MACE-MPA-0+D3(BJ) (machine-learned potential) run on H6PdRb2 (space group Fm-3m, No. 225), neutral missing H atom, 36-atom supercell, elemental reference states finished: E_f = 0.6 eV
MS-PBEl run on Al2BInN4 (space group P-42m, No. 111), neutral Li at an interstitial site, 64-atom supercell, elemental reference states (remark: doubtful: it includes the strain energy of another functional's geometry) finished: E_f = 1.6 eV
BLYP run on Al4CoIrNi2 (space group I4mm, No. 107), neutral Al-on-Ir antisite defect, 32-atom supercell, elemental reference states (remark: doubtful: it includes the strain energy of another functional's geometry) finished: E_f = 2.5 eV
AM05 run on Cd3O12Sn3W (space group R3, No. 146), neutral missing Sn atom, 38-atom supercell, elemental reference states (remark: doubtful: it includes the strain energy of another functional's geometry) finished: E_f = 10.5 eV